formula; space group; system; functional; remark; result
CCHC(O)O on Pt(111); -; -; rev-vdW-DF2; this method missed its lab check; formation energy E_f with respect to gaseous CH₄, H₂O and H₂ 4.53 eV
bare Co(0001); -; ordered monolayer of the phosphonic acid C18H39O3P (R-PO(OH)2 → RPO3* + H2, R = octadecyl); BEEF-vdW on rev-vdW-DF2 geometries; "not checked against measurements; a small difference, which magnifies errors"; "ΔE per added molecule (3.17 → 3.81 molecules/nm², ΔE < 0 favorable) -1.8 eV; ΔE per added molecule (3.81 → 4.76 molecules/nm², ΔE < 0 favorable) -3.1 eV"
a-ZnSnO₃; -; reaction Zn-O + H2 → Zn-H + H-O of one molecule with one Zn-O bond, at one 2.07 Å bond picked as typical, with the attacked Zn bonded to 4 O, and the leaving O to 3 Zn and 1 Sn at angles of 80°, 109° and 125° to the bond, at the transition state; r²SCAN+rVV10; "a learned potential made the glass; other bonds change too; reducing the cations instead may be far more favourable; a higher saddle may lie on the way"; "net charge on the attacked Zn by Bader partitioning 1.29 e; Bader effective charge of the departing O atom -1.21 e; QTAIM charge of the molecule's attacking H atom -0.29 e; net atomic charge of the transferred H from Bader analysis 0.34 e"
amorphous In-Ga-Zn oxide (In:Ga:Zn = 1:1:2); -; "O atom (bonded to 2 In, 1 Ga and 1 Zn; to 1 In, 1 Ga and 1 Zn without the defect; 2.88 Å from the defect) at an O vacancy (charge 0; the missing O was bonded to 1 In, 1 Ga and 2 Zn; nearest metals Ga at 1.6 Å, In at 1.6 Å, Zn at 2.7 Å, Zn at 2.9 Å and Ga at 3.1 Å)"; r2SCAN meta-GGA; "such values missed their lab check; a learned potential made the glass"; "C_Q (e²qQ/h) of ¹⁷O 1.80 MHz; η (EFG) 0.70"
H interstitial near the o-HfO₂(100)/a-SiO₂ interface; -; 4.0 Å into the orthorhombic HfO2 from interface 2, bonded to 1 O at charge +1, bonded to 3 Hf at charge -2; TASK; "one site in one model; the H stays a proton, with its electrons on the stack's own atoms; its depth differs with its charge; the same calculation in HSE06 missed its lab check"; U_eff = E(q+1) + E(q−1) − 2E(q) at q = -1 4.24 eV
reaction Ru(cymene)(chd)* → Ru(cyclo[CH2CHCHCHCHCH])(cymene)* + H* on Ru(10-15) precovered with 5.9 NH per nm²; -; 1.69 nm² cell, chd: 1,3-cyclohexadiene, cymene: p-cymene; r²SCAN+rVV10//rev-vdW-DF2; "the same calculation in rev-vdW-DF2 missed its lab check on clean surfaces' barriers; the layer rearranges into a higher form than its reference, and a lower one may exist; the search may have missed a lower arrangement of the layer"; "ETS − E(gas-phase reactant) -2.59 eV; TS energy shift, covered minus clean surface, gas-referenced 3.76 eV"
P-substituted γ-InSe (R3m, 6.25% P on the Se site, 1.1×10²¹ cm⁻³); -; bulk layered crystal, periodic array of neutral dopants, site beside 3 In (in its layer's lower half, along z), at the undoped r2SCAN+rVV10 lattice, site symmetry 3m, no spin-orbit coupling; TASK on r²SCAN+rVV10 geometries; "the same calculation in HSE06 missed its lab check; another form is close in energy, and other methods may prefer it"; theoretical shift in bandgap energy from the undoped to the doped crystal (host-like band edges) -0.160 eV
NH₃-promoted Si–N hydrolysis of the silicon nitride model cluster Si(NH₂)₂F-N(SiH₃)₂ in water; -; 3 further explicit waters, etchant at 1 mol/L, associative path; r²SCAN-D4/SMD//B3LYP-D4; this method missed its lab check; "Gibbs energy of the fifth transition state relative to the separated reactants (Si-O forms, 25 °C) 31.5 kJ/mol; ΔG of the fifth intermediate (adduct) vs. separated reactants at 25 °C -40.7 kJ/mol; Gibbs free energy of intermediate 6 (adduct) relative to the separated reactants at 25 °C 19.6 kJ/mol; ΔG(TS7) vs. separated reactants, H transfer, T = 25 °C 24.4 kJ/mol; relative Gibbs energy of adduct IM7 at 25 °C (separated reactants = 0) 22.1 kJ/mol; Gibbs energy of the eighth transition state relative to the separated reactants (Si-N breaks, 25 °C) 23.9 kJ/mol"
dissociation of adsorbed SiH₂I₂ into SiHI₂* and H* on Si-terminated NiSi₂(111) bearing 1.7 PF₃ per nm²; -; 1.15 nm² cell; rev-vdW-DF2; "this method missed its lab check on clean surfaces' barriers; any barrier to entering the layer is left out"; ETS − E(gas-phase reactant) 0.00 eV
oxidation of the Si–Ge bond in SiGe (modeled by the cluster Si(OH)₃-GeH₃) by H₂O₂ combined with NH₃ in aqueous solution; -; 3 further explicit waters, etchant at 1 mol/L, its parts already together, multistep oxidation; LC-ωPBE-D3(BJ)/SMD//B3LYP-D4; "this method missed its lab check; ωB97M-V's barriers for Ge and SiGe are far above those from measured etch rates"; "overall free-energy barrier ΔG‡ (25 °C, largest climb from the reactants or any earlier minimum) 81.0 kJ/mol; decadic logarithm of the Eyring–Polanyi rate per bond in s⁻¹ at 25 °C with the pre-formed etchant complex at 1 mol dm⁻³ -1.4"
(CH3)3CNH2 adsorbed on Rh(111) precovered with 2.5 Me-amd per nm²; -; 1.57 nm² cell, Me-amd: N,N'-dimethylacetamidinate; rev-vdW-DF2; -; "net adsorbate charge (Bader partitioning of the electron density) 0.13 e; ΔΦ (after minus before adsorption) -0.16 eV; highest harmonic vibrational frequency of the adsorbate 3331 cm^-1"
amorphous indium silicon oxide (In:Si = 14:1 in atomic ratio) with interstitial hydrogen; -; 152-atom sample no. 3; HSE06 (relaxed in HSE06); "a learned potential made the glass; the activation energy is too high, to judge by measurements on In-Ga-Zn oxides"; percolation barrier for migration, referenced to the deepest site, charge +1 1.25 eV
polar orthorhombic (Pca21) ZrO2 with Sc on 12.5% of the cation sites and W on 6.25% of the cation sites; -; stress-free, one quasi-random Zr26Sc4W2O64 cell; r²SCAN+rVV10; -; "density 6.086 g cm⁻³; effective polar phonon wavenumber 300 cm^-1"
aqueous [Hf(H2PO4)2(H2O)6]²⁺; -; "dodecahedral, singlet, ligand bound by 2 phosphoryl O, protonated at phosphoryl O ×4; ligand, in any protonation state: phosphate"; B3LYP-D4/C-PCM with 12 explicit outer waters; -; "average Hf–O(phosphoryl) bond length 2.082 Å; d_avg(Hf–OH₂) 2.271 Å; number of H-bonds donated by the solute to the outer waters 13; no. of H-bonds accepted from outer H₂O 4"
amorphous In₂O₃; -; "O atom (bonded to 4 In; 3.26 Å from the defect) at interstitial H (charge -1; as a hydroxyl; nearest metals In at 2.5 Å, In at 2.7 Å, In at 2.9 Å, In at 2.9 Å and In at 3.1 Å)"; LAK on r²SCAN geometries; "such values missed their lab check; a learned potential made the glass; the structure isn't a minimum in HSE06; it may ionize in a larger cell; metals trap two of the electrons, and in HSE06 such forms are almost never as stable as charge +1"; C_Q (e²qQ/h) of ¹⁷O -3.05 MHz
α-aluminium oxide; R3̄c, No. 167; fluorine–calcium defect pair (F_O–Ca_Al), charge +2, spin 1, about C1 symmetry, nucleus: F with 2 Al at 1.84 to 2.01 Å and 1 Ca at 2.10 Å, part of the defect, 5.7 Å from the atom with the most spin; DD-PBE0 on HSE06 geometries; -; "isotropic ¹⁹F hyperfine coupling constant -0.62 MHz; axial component b of the fluorine-19 hyperfine interaction (A∥ = a_iso + 2b) 0.61 MHz; site spin magnetisation (Voronoi-cell integration) 0.000 electrons"
zinc-blende GaAs; F-43m; B on Ga's site next to interstitial H, charge +1, Cs symmetry, atom: the defect's H, with 1 As and 1 Ga as neighbours; r2SCAN meta-GGA; the structure may be metastable in r2SCAN; "largest eigenvalue of the on-site force-constant matrix (all other atoms held fixed) 14.9 eV/Å²; intermediate principal value of the onsite force-constant tensor Φii (all other atoms clamped) 1.19 eV/Å²; on-site force constant along the softest direction (all other atoms fixed) 0.59 eV/Å²; EZP(H) − EZP(D) in the harmonic approximation 53 meV"
SrVO₃(001)/PbTiO₃(001)/SrRuO₃(001) stack, listed top to bottom, with both electrodes SrO-terminated and tetragonal P4mm PbTiO₃, short-circuited; -; 17 cation planes thick, ending in TiO2, cubic perovskite SrRuO3 and cubic perovskite SrVO3 strained to fit the film, abrupt single-domain model, polarized away from the top interface; PBEsol on r²SCAN+rVV10 geometries; "not checked against measurements; carriers spilled into the film in r2SCAN+rVV10, so barriers and fields reflect a pinned band edge, not the interface"; internal electric field along the film normal (positive along the polarization) -3.3 MV/cm
tetragonal ZrO₂:Ge,Sn (P42/nmc, 6.25% Ge and 6.25% Sn relative to all cations); -; stress-free, one quasi-random Zr28Ge2Sn2O64 cell; DFT (PBEsol); the same calculation in r2SCAN+rVV10 missed its lab check; total energy relative to the ferroelectric orthorhombic phase (Pca21) -17.6 meV per formula unit
added Ba atom in a-La₂O₃; -; charge +2, Fermi level at mid-gap, mean over cells' lowest sites; r²SCAN+rVV10 on r²SCAN geometries; "not checked against measurements; a learned potential made the glass; the glass settled further in some cells"; "E_sol vs. bulk Ba -3.09 eV; solution energy relative to a free barium atom -5.29 eV"
β-trisilicon tetranitride; P6₃/m, No. 176; hydrogen–germanium defect pair (Hᵢ–Ge_Si), net spin 1 μB at charge -2 and 0 μB at charge -3, in a metastable form at charge -3; r2SCAN meta-GGA; "it has rearranged away from the named sites; one charge is never the lowest (negative U); the pair isn't bound at some charges; one charge would lose its carrier to a band; such barriers missed their lab check, and real ones can be far lower"; "classical electron capture barrier at charge -2 from the configuration coordinate diagram 0.33 eV; Marcus barrier for electron capture in charge state -2 0.32 eV"
monoclinic HfO2; P21/c; Zr on Hf's site next to interstitial F, charge -1, atom: F with 2 Hf at 2.15 to 2.29 Å, 6 O at 2.26 to 2.58 Å and 1 Zr at 2.43 Å, part of the defect; PBEsol ΔSCF on r²SCAN geometries; such values missed their lab check, which had only other elements; F 1s BE shift referenced to the fluorine-on-oxygen defect with charge +1 -2.05 eV
initially bare Au(111), after adsorbing 10.3 F per nm²; -; removal of one surface atom as AuF(g), 0.87 nm² cell; rev-vdW-DF2//r²SCAN+rVV10; "not checked against measurements; a rebuilt layer, which a real surface needn't reach; an upper bound"; removal energy at the easiest site found, with any ligands taken from the surface 2.71 eV
monoclinic ZrO2; P21/c; Nb on Zr's site next to a vacancy of O, charge -2, spin 1/2, on the O site with 4 Zr at a mean 2.21 Å, about C1 symmetry, nucleus: O with 3 Zr at 2.04 to 2.17 Å, 3.55 Å from the atom with the most spin; HSE06 hybrid DFT; -; "¹⁷O HFC principal value Aii (lowest in magnitude) -4.08 MHz; intermediate-magnitude principal value of the ¹⁷O hyperfine tensor -4.14 MHz; ¹⁷O principal hyperfine coupling constant (largest in magnitude) -12.5 MHz; core-polarization contribution to the ¹⁷O isotropic hyperfine coupling constant 2.16 MHz"
gas-phase dissociation Ti(tBu)(OMe)3 → Ti(tBu)(OMe)2 + OCH3; -; -; PBE0-D3(BJ)//ωB97X-D3(BJ); not checked against measurements; BDE(0 K) 4.29 eV
β-phase Ga₂O₃(010) surface after hydroxylation, with areal densities of 5.8 nm⁻² for terminal OH and 5.8 nm⁻² for bridging OH; -; "reaction O-H* + O-GaCl2* → (O)2GaCl* + HCl (later ligand exchange; following O-H* + GaCl3 → O-GaCl2* + HCl; the grafted Ga is bonded to one O and two OH of the surface), 1.37 nm² cell"; transition-state theory on HSE06-D3(BJ)//r²SCAN+rVV10; "r2SCAN+rVV10 missed its lab check on barriers; a lower path may exist; the products lie above the transition state; the saddle may be that of another motion"; "common logarithm of the reaction rate constant over the barrier (s⁻¹) at T = 100 °C -5.0; common logarithm of the reaction rate constant over the barrier (s⁻¹) at T = 200 °C -1.1; common logarithm of the reaction rate constant over the barrier (s⁻¹) at T = 300 °C 1.5; common logarithm of the reaction rate constant over the barrier (s⁻¹) at T = 400 °C 3.3"
adsorbate-free GaN(101̄0); -; ordered monolayer of the phosphonic acid C6H6F9O3P (R-PO(OH)2 → RPO3H* + H*, R = 1H,1H,2H,2H-perfluorohexyl, H* on a surface anion), 2.43 molecules per nm², 2 per cell; rev-vdW-DF2; "this kind of calculation missed its lab check; such changes were mostly too negative; protons moved, so the layer isn't quite the equation's product"; surface-dipole contribution to the work function change on coating (vacuum-level step, no band bending) 1.14 eV
diffusion of the pair of substitutional Mn and a vacancy on Al sites in bulk θ-CuAl2; -; -; DFT (PBEsol); not checked against measurements; migration energy 0.78 eV
amorphous Ga-Zn-O with Ga:Zn = 5:1; -; "Ga atom (bonded to 5 O; 3.48 Å from the defect) at an O vacancy with one H 2.1 Å away (charge -1; as H on metal; the missing O was bonded to 3 Ga; the metals nearest to the vacant site are Ga at 1.5 Å, Ga at 1.7 Å, Ga at 2.5 Å, Ga at 3.5 Å and Zn at 3.5 Å)"; r2SCAN meta-GGA; "not checked against measurements; a learned potential made the glass; metals trap two of the electrons; without the cell's charged background, about 0.2 eV higher per unit of positive charge; with the core hole its sign may differ"; "initial-state ΔBE(Ga 1s) vs. the Ga mean in the defect-free film -0.35 eV; defect-induced initial-state shift in the Ga 1s binding energy of the same atom -0.18 eV"
tetragonal ZnMgSe₂; P4̄m2, No. 115; cobalt-on-magnesium substitution (Co_Mg), an ordered alloy, with the pure elements as reservoirs; rev-vdW-DF2 with HSE06 band edges; not checked against measurements; "ΔHf (EF = E_VBM + Eg/2) 2.79 eV; stable charge state q at midgap EF 0.00 e"
cubic magnesia; Fm3̄m, No. 225; vacancy–sodium defect pair (Va_Mg–Na_Mg), charge 0, spin 3/2, about Cs symmetry, nucleus: O with 6 Mg at 2.07 to 2.14 Å, 5.83 Å from the atom with the most spin; HSE06 hybrid DFT; -; "¹⁷O HFC principal value Aii (lowest in magnitude) 1.12 MHz; intermediate-magnitude principal value of the ¹⁷O hyperfine tensor 1.14 MHz; ¹⁷O principal hyperfine coupling constant (largest in magnitude) -4.79 MHz; core-polarization contribution to the ¹⁷O isotropic hyperfine coupling constant 1.58 MHz"
wurtzite ZnO(0001) film sandwiched between N-terminated TiN(111) electrodes under short-circuit conditions; -; 8 cation planes thick, rock-salt TiN strained to fit the film, single domain; r²SCAN+rVV10; not checked against measurements; average out-of-plane polar cation–anion displacement in the bulk 0.63 Å